DFT results

## orthorhombic Hf2TiRu3Fe3Ge3 (Imm2, #44)
AM05 results
remark: doubtful: it includes the strain energy of another functional's geometry
energy of mixing from TiRuFeGe and HfRuFeGe in the F-43m structure: 5.523 meV/atom